Simulation summary

Formula; Space group; System; Functional; Result
MgPb2S2Se; I4/mmm; -; HLE16; calculated band gap 1.98 eV
AlB4P3As2; R3m; at 3 GPa; DFT-PBEsol; volume 13.6 Å³/atom
Mg2ZrSO3; Cm; -; DFT-PBEsol; "mean electronic relative permittivity 4.390; long-wavelength refractive index (mean over directions) 2.095"
Hf4AlN2Te; P-6m2; -; MACE-MPA-0 (machine-learned potential); bulk modulus 150 GPa